We ran r2SCAN+rVV10 on a substrate-free HfO2 film 5 cation layers thick, cut parallel to the (111) plane of the cubic Fm-3m crystal (at +3% biaxial strain, bare, held to its symmetry) (remark: not checked against measurements; keeps its phase only while its symmetry is held) and found that its mean cation–O bond length for 3-coordinate O at the surface is 2.24 Å, its average net atomic charge (Bader) of surface oxygen with 3 cation neighbors is -1.35 e, its mean cation–O bond length for 4-coordinate O at the surface is 2.19 Å and its average net atomic charge (Bader) of surface oxygen with 4 cation neighbors is -1.34 e.